First-principles data

At the DFT-PBE level, TiZrPbSrO$_6$ (space group #6) (remark: doubtful: the cell and its end members may not have kept one structure) shows a mixing energy relative to Pb$_2$ZrTiO$_6$ and Sr$_2$ZrTiO$_6$ in the Pmm2 structure of -4.367 meV atom⁻¹.